Within r²SCAN+rVV10, a pseudomorphic Ru overlayer on clean cubic TaN(100) (remark: this method missed its lab check on wetting; depends on the slab's thickness, as the crystal is unstable; includes a change of the substrate itself; a soft, vacancy-free slab, unlike the real crystal) is found to have a ΔE per atom for adding monolayer 2 from unstrained bulk metal of 0.60 eV.